In solute at the bcc Mo Σ5 (001) twist grain boundary, replacing the least crowded molybdenum atom, one solute atom for every 0.99 nm² by r2SCAN (remark: this method missed its lab check) -> segregation energy from substitutional solution in bulk molybdenum (negative when the solute is bound) -0.75 eV
free-standing La2O3 (0001) thin film of 4 cation layers (hexagonal, P-3m1), 3 NH in place of O on every face per 53 Å² cell, 2×2 surface cell, indices w.r.t. the 3.9 × 3.9 × 6.1 Å cell by one-shot HSE06 on r²SCAN+rVV10 orbitals and geometries (remark: not checked against measurements) -> specific surface energy (mean of both faces, relative to the crystal and free NH3 and H2O at 0 K) 2.20 J m-2, energy relative to the bulk hexagonal (P-3m1) phase and free NH3 and H2O at 0 K 918.5 meV per cation, reaction energy ΔE per replacement of O with NH on the pristine film, consuming NH3 and releasing H2O (negative if favourable) 1.646 eV